| compound | space group | theory | formation enthalpy [eV atom⁻¹] |
|---|---|---|---|
| CaCl6CrK | P-31c, No. 163 | r2SCAN+U+rVV10 | -2.03 |
| Au5Pt3 | P2/m, No. 10 | r2SCAN meta-GGA | 0.04 |
| BiFeO4 | I41/a | r2SCAN+U | -1.18 |
| CuGaRuZn | F-43m, No. 216 | r2SCAN meta-GGA | -0.15 |
| Sc3Rh2In | P4/mmm | r2SCAN meta-GGA | -0.88 |
| AgBa6N | R-3, No. 148 | r2SCAN meta-GGA | -0.23 |
| NiPtZn3 | C2/c, No. 15 | r2SCAN meta-GGA | -0.38 |
| LaMn10Si2 | C2, No. 5 | r2SCAN meta-GGA | -0.15 |